Task: estimate the r²SCAN result for the (0001) Li7O3F surface (P-3m1, No. 164).
Answer: γ_surf 0.28 J m-2